Relaxed structures from a DFT study of interstitial F at the Ga core of the perfect 60° dislocation in GaAs (F-43m)

They can include metastable forms and reference structures, such as a clean host or a free molecule. Learned potentials proposed many of the starting structures, and made any amorphous part.

The defect in the dipole's cell (As288FGa288, charge -3), relaxed in r2SCAN:
577
Lattice="18.9511 -19.7375 -0.8986 22.6495 19.7375 0.508 0 0 16.0337" pbc="T T T"
As 24.819 -0.411 -0.197
Ga 27.072 0.487 -0.223
As 23.014 -3.702 0.018
Ga 18.332 -2.882 0.004
Ga 25.322 -2.847 0.016
Ga 23.176 -6.163 0.142
As 16.096 -3.758 0.089
F 30.558 -0.212 0.117
As 20.647 -16.856 0.203
Ga 23.023 -16.021 0.203
As 23.188 -13.554 0.234
As 25.606 -10.266 0.232
Ga 20.919 -9.452 0.222
As 20.869 -6.991 0.165
As 27.959 -6.902 0.206
Ga 16.259 -6.201 0.225
As 30.337 -3.393 0.178
Ga 16.094 -16.049 0.252
As 16.264 -13.591 0.32
Ga 25.551 -12.755 0.252
Ga 18.565 -12.747 0.261
As 18.616 -10.29 0.266
Ga 27.952 -9.414 0.271
Ga 30.297 -5.927 0.269
Ga 14.055 -9.495 0.384
As 14.005 -7.069 0.39
Ga 11.646 -3.022 0.416
Ga 32.886 -2.649 0.448
As 11.143 -0.646 0.387
As 11.774 -10.308 0.51
As 33.481 -0.234 0.533
Ga 9.472 -6.374 0.622
As 40.454 -0.438 0.644
Ga 35.873 0.429 0.608
As 7.16 -7.053 0.729
As 9.472 -3.989 0.743
As 36.44 2.856 0.814
Ga 5.176 -2.855 0.874
Ga 1.212 0.443 1.038
Ga 32.11 3.924 0.988
Ga 34.422 7.016 0.953
As 5.723 -0.438 1.068
Ga 8.143 0.333 1.066
As 8.825 2.749 1.138
As 32.113 6.326 1.063
As 29.883 3.069 1.216
Ga 29.811 10.273 1.173
Ga 11.357 3.46 1.27
As 11.315 6.012 1.254
Ga 13.651 6.938 1.333
Ga 27.554 7.094 1.294
As 13.656 9.458 1.277
As 27.512 9.513 1.29
Ga 16.004 10.281 1.348
As 16.067 12.764 1.341
Ga 25.333 13.591 1.348
As 18.406 6.15 1.42
As 25.309 6.186 1.386
Ga 20.716 6.977 1.422
As 20.671 9.439 1.383
Ga 22.978 10.276 1.362
As 23.031 12.735 1.379
Ga 18.427 13.561 1.388
As 18.632 16.022 1.437
As 25.51 16.044 1.416
As 16.251 2.837 1.476
As 23.205 2.86 1.544
Ga 18.559 3.684 1.512
Ga 25.449 3.733 1.456
Ga 21.002 16.864 1.453
As 14.442 -0.544 1.552
Ga 16.671 0.386 1.682
Ga 30.3 0.699 1.725
As 21.355 -0.439 1.773
Ga 23.618 0.417 1.764
As 28.163 -0.347 1.895
As 19.516 -3.717 2.031
Ga 21.794 -2.88 1.993
As 26.594 -3.655 2.067
Ga 14.929 -2.933 2.075
Ga 28.931 -2.718 2.105
As 17.19 -16.886 2.243
Ga 19.523 -16.027 2.212
Ga 22.03 -12.734 2.239
As 22.086 -10.269 2.229
Ga 24.416 -9.447 2.225
As 17.414 -7.019 2.229
As 24.381 -6.976 2.164
Ga 19.692 -6.172 2.161
Ga 26.708 -6.124 2.186
As 19.701 -13.567 2.258
Ga 15.161 -12.746 2.34
As 29.118 -10.302 2.294
Ga 17.471 -9.467 2.275
As 31.475 -6.866 2.298
As 15.189 -10.307 2.373
Ga 12.864 -6.276 2.412
Ga 33.856 -6.095 2.432
As 12.749 -3.86 2.398
Ga 10.629 -9.539 2.539
As 34.02 -3.615 2.454
Ga 36.453 -2.851 2.541
As 10.608 -7.135 2.598
As 36.973 -0.421 2.614
Ga 39.35 0.414 2.643
Ga 32.525 0.685 2.661
Ga 6.074 -6.211 2.758
Ga 8.463 -3.095 2.79
Ga 35.424 3.758 2.845
As 6.162 -3.777 2.853
As 35.524 6.19 2.938
As 2.297 -0.411 3.03
As 33.143 3.048 2.973
As 9.054 -0.727 3.093
Ga 4.665 0.441 3.068
As 5.209 2.871 3.102
Ga 7.654 3.629 3.136
Ga 30.984 7.085 3.096
Ga 28.787 3.857 3.231
As 7.76 6.121 3.162
Ga 10.139 6.907 3.236
As 30.957 9.496 3.152
As 12.666 2.709 3.313
As 28.707 6.281 3.264
Ga 12.489 10.346 3.258
Ga 26.393 10.307 3.31
As 26.424 12.745 3.339
Ga 13.144 0.236 3.432
Ga 14.987 3.641 3.434
As 14.876 6.127 3.362
As 21.882 6.155 3.436
Ga 17.208 6.966 3.407
Ga 24.165 6.999 3.391
As 17.181 9.441 3.36
As 24.112 9.453 3.364
Ga 19.511 10.261 3.383
As 19.577 12.725 3.388
Ga 21.904 13.562 3.39
As 22.11 16.02 3.444
Ga 24.44 16.895 3.432
As 19.765 2.857 3.546
As 26.592 2.918 3.48
Ga 22.046 3.696 3.532
As 17.893 -0.445 3.734
Ga 20.157 0.408 3.737
As 24.787 -0.43 3.835
Ga 27.005 0.5 3.819
As 23.012 -3.707 4.03
Ga 18.333 -2.881 4.013
Ga 25.323 -2.862 4.033
As 16.096 -3.758 4.097
As 20.648 -16.855 4.207
Ga 23.024 -16.021 4.209
As 23.188 -13.554 4.242
As 25.606 -10.266 4.24
Ga 20.918 -9.453 4.231
As 20.867 -6.993 4.174
As 27.959 -6.906 4.215
Ga 16.26 -6.2 4.233
Ga 23.175 -6.168 4.153
As 30.34 -3.413 4.184
Ga 16.104 -16.048 4.264
As 16.265 -13.59 4.33
Ga 25.552 -12.756 4.26
Ga 18.565 -12.747 4.271
As 18.615 -10.29 4.275
Ga 27.954 -9.419 4.28
Ga 30.306 -5.959 4.275
Ga 14.057 -9.494 4.394
As 14.006 -7.068 4.399
Ga 11.645 -3.026 4.423
As 11.141 -0.65 4.395
As 11.776 -10.305 4.521
Ga 32.903 -2.72 4.463
Ga 9.47 -6.379 4.63
As 40.463 -0.438 4.626
As 33.531 -0.305 4.632
Ga 35.931 0.429 4.645
As 7.159 -7.061 4.736
As 9.471 -3.993 4.751
As 36.447 2.862 4.833
Ga 5.176 -2.853 4.881
Ga 1.218 0.444 5.032
Ga 32.129 3.933 5.025
Ga 34.428 7.02 4.968
As 5.722 -0.436 5.076
Ga 8.142 0.334 5.074
As 8.824 2.749 5.146
As 32.119 6.333 5.08
Ga 29.811 10.263 5.181
As 29.884 3.121 5.262
Ga 11.357 3.46 5.278
As 11.314 6.012 5.262
Ga 13.651 6.936 5.34
Ga 27.576 7.039 5.294
As 13.656 9.455 5.284
As 27.521 9.473 5.29
As 16.069 12.759 5.337
As 18.403 6.15 5.427
As 25.312 6.181 5.396
Ga 20.712 6.978 5.43
As 20.668 9.44 5.391
Ga 16.005 10.276 5.351
Ga 22.974 10.277 5.371
As 23.03 12.736 5.387
Ga 18.429 13.558 5.39
Ga 25.329 13.599 5.351
As 18.637 16.02 5.432
As 25.509 16.05 5.422
As 16.248 2.836 5.484
Ga 18.554 3.684 5.521
Ga 25.466 3.733 5.484
Ga 21.008 16.864 5.454
As 14.44 -0.545 5.558
As 23.217 2.859 5.555
Ga 16.668 0.386 5.688
As 21.349 -0.44 5.789
As 28.279 -0.349 5.843
Ga 23.61 0.415 5.798
As 19.515 -3.718 6.039
Ga 21.793 -2.88 6.006
As 26.61 -3.644 6.082
Ga 14.929 -2.933 6.083
Ga 28.969 -2.752 6.136
Ga 30.301 0.883 6.075
Ga 19.533 -16.023 6.22
Ga 22.034 -12.731 6.247
As 22.09 -10.265 6.237
Ga 24.421 -9.443 6.235
As 17.413 -7.019 6.238
As 24.388 -6.97 6.173
Ga 19.691 -6.173 6.171
Ga 26.719 -6.119 6.198
As 17.205 -16.882 6.252
As 19.707 -13.563 6.266
As 29.118 -10.306 6.305
Ga 17.472 -9.467 6.285
As 31.477 -6.875 6.313
Ga 15.163 -12.745 6.352
As 15.19 -10.306 6.383
Ga 12.864 -6.275 6.421
Ga 33.864 -6.126 6.436
As 12.748 -3.86 6.407
As 34.044 -3.656 6.461
Ga 36.477 -2.866 6.545
Ga 10.63 -9.538 6.55
As 10.608 -7.135 6.607
As 37.051 -0.443 6.611
Ga 39.403 0.414 6.638
Ga 32.622 0.692 6.706
Ga 6.073 -6.209 6.762
Ga 8.463 -3.094 6.797
As 6.162 -3.775 6.86
Ga 35.437 3.764 6.869
As 2.291 -0.409 7.035
As 33.152 3.064 7.011
As 35.526 6.194 6.953
As 9.053 -0.726 7.101
Ga 4.661 0.441 7.076
As 5.208 2.87 7.11
Ga 7.653 3.627 7.145
Ga 30.987 7.085 7.119
As 7.759 6.12 7.171
Ga 10.138 6.904 7.245
As 30.958 9.496 7.163
As 12.665 2.71 7.322
As 28.715 6.273 7.294
Ga 12.489 10.338 7.267
Ga 26.389 10.313 7.293
As 26.422 12.75 7.335
Ga 13.145 0.238 7.441
Ga 14.986 3.642 7.443
Ga 28.813 3.844 7.36
As 14.876 6.128 7.371
As 21.879 6.157 7.441
Ga 17.208 6.967 7.415
Ga 24.164 6.998 7.4
As 17.18 9.442 7.368
As 24.111 9.453 7.368
Ga 19.51 10.262 7.392
As 19.575 12.727 7.395
Ga 21.903 13.565 7.398
Ga 24.439 16.897 7.44
As 26.612 2.898 7.495
Ga 22.045 3.698 7.538
As 22.109 16.023 7.451
As 19.763 2.858 7.551
As 17.883 -0.447 7.741
Ga 20.142 0.408 7.744
As 24.842 -0.422 7.83
Ga 27.096 0.479 7.835
As 23.017 -3.703 8.037
Ga 18.33 -2.882 8.021
As 16.095 -3.759 8.105
Ga 25.33 -2.859 8.051
As 20.65 -16.854 8.217
Ga 23.025 -16.021 8.218
As 25.607 -10.266 8.25
Ga 20.921 -9.451 8.24
As 20.87 -6.991 8.182
As 27.96 -6.904 8.229
Ga 16.258 -6.202 8.242
Ga 23.178 -6.164 8.162
As 30.357 -3.418 8.209
Ga 16.113 -16.047 8.274
As 16.271 -13.589 8.339
As 23.189 -13.553 8.251
Ga 25.552 -12.755 8.269
Ga 18.57 -12.746 8.279
As 18.618 -10.288 8.283
Ga 27.954 -9.418 8.29
Ga 30.309 -5.96 8.289
Ga 14.054 -9.497 8.404
As 14.004 -7.071 8.407
Ga 11.645 -3.022 8.431
As 11.141 -0.647 8.403
As 11.773 -10.311 8.531
Ga 32.932 -2.752 8.46
Ga 9.471 -6.373 8.637
As 33.666 -0.375 8.586
As 40.47 -0.438 8.643
Ga 36.017 0.416 8.629
As 7.159 -7.05 8.742
As 9.471 -3.988 8.759
As 36.463 2.858 8.846
Ga 5.174 -2.853 8.889
Ga 1.223 0.444 9.046
Ga 34.418 7.011 8.986
As 5.718 -0.436 9.084
Ga 8.139 0.334 9.082
Ga 32.084 3.902 9.078
As 32.111 6.311 9.097
As 8.823 2.749 9.155
Ga 29.809 10.275 9.186
Ga 11.356 3.46 9.287
As 11.313 6.012 9.271
Ga 27.548 7.098 9.279
As 13.656 9.455 9.296
As 27.509 9.516 9.282
As 29.891 2.982 9.361
As 18.404 6.152 9.436
As 25.311 6.173 9.396
Ga 13.651 6.936 9.351
Ga 20.714 6.979 9.439
As 20.67 9.442 9.399
Ga 16.006 10.273 9.362
Ga 22.976 10.279 9.378
As 23.029 12.738 9.395
As 16.07 12.753 9.353
Ga 18.43 13.555 9.401
Ga 25.331 13.593 9.357
As 18.643 16.016 9.447
As 25.508 16.046 9.43
As 16.25 2.838 9.492
Ga 18.556 3.686 9.528
Ga 25.471 3.715 9.499
Ga 21.012 16.865 9.464
As 14.441 -0.542 9.568
As 23.214 2.86 9.555
Ga 16.669 0.388 9.698
As 21.349 -0.44 9.779
Ga 23.611 0.415 9.779
As 28.315 -0.342 9.874
As 19.515 -3.717 10.047
Ga 21.793 -2.88 10.012
As 26.607 -3.651 10.094
Ga 14.93 -2.93 10.091
Ga 28.958 -2.727 10.145
Ga 19.533 -16.025 10.231
As 22.088 -10.268 10.246
Ga 24.418 -9.446 10.244
As 17.414 -7.018 10.246
As 24.384 -6.975 10.182
Ga 19.692 -6.172 10.179
Ga 26.711 -6.118 10.211
As 17.206 -16.884 10.264
As 19.706 -13.565 10.276
Ga 22.033 -12.732 10.256
As 29.118 -10.303 10.315
Ga 17.473 -9.466 10.292
As 31.477 -6.868 10.329
Ga 15.166 -12.744 10.36
As 15.192 -10.305 10.391
Ga 12.866 -6.27 10.429
As 12.749 -3.856 10.415
Ga 33.864 -6.122 10.451
As 34.046 -3.654 10.482
Ga 10.631 -9.528 10.556
As 10.611 -7.126 10.614
Ga 36.476 -2.863 10.555
As 37.054 -0.443 10.64
Ga 32.667 0.6 10.577
Ga 30.301 0.805 10.625
Ga 39.4 0.412 10.658
Ga 6.073 -6.208 10.772
Ga 8.463 -3.093 10.806
As 6.161 -3.774 10.869
Ga 35.428 3.758 10.881
As 33.166 3.01 11.015
As 35.533 6.19 10.961
As 9.053 -0.725 11.11
As 2.29 -0.41 11.05
Ga 4.66 0.44 11.087
As 5.208 2.87 11.12
Ga 30.974 7.108 11.115
Ga 7.653 3.628 11.154
As 7.76 6.121 11.18
As 30.96 9.516 11.167
As 12.666 2.711 11.331
Ga 28.767 3.977 11.269
As 28.675 6.376 11.275
Ga 10.138 6.907 11.254
Ga 12.488 10.344 11.279
Ga 26.39 10.312 11.31
As 26.422 12.75 11.347
Ga 13.145 0.238 11.45
As 14.877 6.129 11.38
As 21.883 6.156 11.448
Ga 17.209 6.968 11.426
Ga 24.169 6.997 11.401
As 17.181 9.444 11.38
As 24.111 9.452 11.375
Ga 19.512 10.263 11.401
As 19.575 12.728 11.408
Ga 21.903 13.565 11.408
Ga 24.439 16.894 11.45
As 26.624 2.881 11.49
Ga 14.988 3.642 11.452
Ga 22.047 3.696 11.543
As 22.107 16.024 11.465
As 19.765 2.858 11.558
As 17.893 -0.444 11.748
Ga 20.157 0.409 11.748
As 24.772 -0.43 11.824
Ga 27.028 0.416 11.808
As 23.01 -3.709 12.045
Ga 18.333 -2.88 12.029
As 16.097 -3.755 12.113
Ga 25.318 -2.857 12.053
As 20.649 -16.856 12.228
Ga 23.024 -16.021 12.229
Ga 20.918 -9.454 12.248
As 20.867 -6.994 12.191
As 27.964 -6.896 12.237
Ga 16.262 -6.197 12.25
Ga 23.174 -6.168 12.171
As 30.362 -3.387 12.213
Ga 16.105 -16.051 12.284
As 16.269 -13.592 12.348
As 23.189 -13.553 12.26
Ga 25.552 -12.753 12.278
Ga 18.567 -12.748 12.288
As 18.616 -10.29 12.291
As 25.608 -10.263 12.258
Ga 27.955 -9.411 12.299
Ga 30.309 -5.931 12.303
Ga 14.061 -9.487 12.411
As 14.008 -7.062 12.415
Ga 11.646 -3.021 12.44
As 11.14 -0.646 12.413
As 11.781 -10.293 12.536
Ga 32.953 -2.694 12.472
Ga 9.472 -6.373 12.646
As 33.628 -0.321 12.623
As 40.461 -0.437 12.666
Ga 35.976 0.398 12.654
As 7.16 -7.05 12.752
As 9.472 -3.988 12.768
Ga 5.174 -2.854 12.899
As 36.461 2.844 12.852
Ga 32.109 3.957 13.042
Ga 34.43 7.034 12.983
As 5.718 -0.436 13.095
Ga 8.14 0.334 13.092
Ga 1.216 0.442 13.061
As 32.123 6.356 13.087
Ga 30.28 0.897 13.156
As 8.823 2.749 13.164
Ga 29.81 10.275 13.196
As 29.829 3.27 13.288
Ga 11.357 3.461 13.295
As 11.314 6.013 13.28
Ga 27.547 7.097 13.31
As 13.656 9.458 13.305
As 27.51 9.516 13.307
As 18.406 6.151 13.445
As 25.309 6.176 13.404
Ga 13.651 6.938 13.359
Ga 20.716 6.978 13.445
As 20.671 9.441 13.408
Ga 16.005 10.279 13.375
Ga 22.977 10.278 13.386
As 23.03 12.737 13.404
As 16.067 12.762 13.37
Ga 18.427 13.56 13.413
Ga 25.331 13.593 13.369
As 25.508 16.046 13.441
As 16.251 2.838 13.5
Ga 18.558 3.685 13.536
Ga 25.47 3.717 13.469
As 18.634 16.021 13.464
Ga 21.004 16.866 13.478
As 14.444 -0.542 13.575
As 23.214 2.861 13.564
Ga 16.673 0.387 13.705
As 21.347 -0.44 13.798
Ga 23.607 0.415 13.796
As 28.278 -0.272 13.857
Ga 21.791 -2.88 14.019
As 19.513 -3.718 14.055
As 26.619 -3.623 14.093
Ga 14.931 -2.93 14.1
Ga 28.962 -2.65 14.137
Ga 19.529 -16.025 14.241
As 24.39 -6.966 14.189
Ga 19.691 -6.173 14.187
Ga 26.716 -6.098 14.214
As 17.201 -16.886 14.274
As 19.706 -13.565 14.284
Ga 22.033 -12.731 14.265
As 22.09 -10.265 14.254
As 29.119 -10.302 14.322
Ga 17.471 -9.468 14.301
Ga 24.42 -9.44 14.251
As 17.413 -7.019 14.254
As 31.474 -6.863 14.336
Ga 15.158 -12.748 14.365
As 15.19 -10.308 14.398
Ga 12.866 -6.271 14.437
As 12.749 -3.856 14.424
Ga 33.857 -6.1 14.467
As 34.026 -3.629 14.507
Ga 32.315 0.671 14.537
Ga 10.631 -9.53 14.565
As 10.61 -7.128 14.623
Ga 36.458 -2.856 14.572
As 37.024 -0.436 14.67
Ga 39.378 0.411 14.68
Ga 6.074 -6.209 14.782
Ga 8.464 -3.093 14.815
As 6.163 -3.775 14.878
Ga 35.4 3.749 14.866
As 33.126 3.011 14.99
As 35.523 6.185 14.96
As 9.055 -0.725 15.118
As 2.288 -0.412 15.062
Ga 4.659 0.439 15.098
As 5.207 2.869 15.129
Ga 30.979 7.101 15.122
Ga 7.653 3.628 15.163
As 7.76 6.12 15.188
As 30.959 9.51 15.178
As 12.667 2.711 15.339
Ga 28.754 3.943 15.322
As 28.685 6.352 15.309
Ga 10.139 6.908 15.262
Ga 12.487 10.35 15.286
Ga 26.389 10.315 15.327
As 14.878 6.129 15.388
Ga 17.21 6.969 15.434
Ga 24.167 6.996 15.41
As 17.181 9.445 15.389
As 24.112 9.452 15.386
Ga 19.513 10.263 15.41
As 19.575 12.728 15.417
As 26.423 12.751 15.361
Ga 21.904 13.564 15.417
Ga 13.148 0.238 15.458
As 26.593 2.916 15.504
Ga 14.989 3.642 15.46
Ga 22.046 3.697 15.548
As 21.882 6.156 15.458
As 22.106 16.022 15.474
Ga 24.438 16.893 15.46
As 19.765 2.857 15.568
As 17.889 -0.446 15.76
Ga 20.151 0.407 15.761
